Calculated properties

With DFT (r2SCAN), we obtain for Ca2ZrF8 in I-42m a position of the strongest infrared absorption band of 510 1/cm, an IR intensity of the most intense mode of 1346 km/mol, a summed IR intensity ΣI_IR of 3744 km/mol and a max. polar LO freq. of 627 1/cm.